First-principles data

With r²SCAN+rVV10, we obtain for tricarbonyl(trimethylenemethane)ruthenium adsorbed on a full inhibitor layer of butanoic acid (bound by nPrCOOH + NH2* → C4H7O2* + NH3; 4.3 per nm²) on amorphous Si₃N₄, surface groups: 4.3 NH₂/nm² + 4.3 NH/nm² (1.16 nm² supercell) (remark: one patch of a glass that a learned potential made; the slab has a lower form) a shortest H···H distance between the molecule and an inhibitor of 2.02 Å, a height of the precursor Ru atom above the topmost heavy atom of the undisturbed layer of 0.9 Å and a Bader charge of the adsorbate of 0.00 e. With r²SCAN+rVV10, we obtain for (cyclopentadienyl)tris(dimethylamido)hafnium adsorbed on a full inhibitor layer of butanethiol (bound by BuSH → C4H9S* + ½ H2; 6.1 per nm²), less one molecule per cell, on bare Cu(111) (1.48 nm² cell) a shortest H···H distance between the molecule and an inhibitor of 2.28 Å, a height of the precursor Hf atom above the topmost heavy atom of the undisturbed layer of 2.7 Å and a Bader charge of the adsorbate of 0.01 e. With r²SCAN+rVV10, we obtain for tricarbonyl(1,3-cyclohexadiene)ruthenium adsorbed on a full inhibitor layer of bis(dimethylamino)dimethylsilane (bound by SiMe2(NMe2)2 + H* → SiC4H12N* + C2H7N; 2.1 per nm²), less one molecule per cell, on a-SiO₂ with an OH site density of 4.1 sites/nm² (1.45 nm² supercell) (remark: one patch of a glass that a learned potential made; the reference layer relaxed to a lower form; the slab has a lower form) a shortest H···H distance between the molecule and an inhibitor of 2.08 Å, a height of the precursor Ru atom above the topmost heavy atom of the undisturbed layer of 0.6 Å and a Bader charge of the adsorbate of 0.00 e. Calculations on bis(ethylbenzene)molybdenum adsorbed on a full inhibitor layer of acetic acid (bound by AcOH → C2H3O2* + ½ H2; 7.4 per nm²) on bare W(110) slab (1.48 nm² supercell) with r²SCAN+rVV10 yield a shortest H···H distance between the molecule and an inhibitor of 2.27 Å, a height of the precursor Mo atom above the topmost heavy atom of the undisturbed layer of 4.2 Å and a Bader charge of the adsorbate of 0.02 e. With r²SCAN+rVV10, we obtain for (1-ethyl-1,4-cyclohexadiene)(ethylbenzene)ruthenium adsorbed on a full inhibitor layer of trimethoxy(propyl)silane (bound by Si(nPr)(OMe)3 → SiC5H13O2* + CH3O*; 1.7 per nm²) on TiN(100) (clean surface) (1.78 nm² supercell) (remark: its electronic state is in doubt) a shortest H···H distance between the molecule and an inhibitor of 2.14 Å, a height of the precursor Ru atom above the topmost heavy atom of the undisturbed layer of 2.9 Å and a Bader charge of the adsorbate of 0.00 e.